First-principles data

DFT (r2SCAN) predicts that 8H-CSi has an electron effective mass of 0.40 m_e. In experiments on CSi (α, wurtzite, P63mc), the electron mass is 0.6 m_e.